Simulation summary

compound; symmetry; method; calculated band gap [eV]
Cs2Au2CdP2; C2/m, monoclinic; r2SCANh; 1.93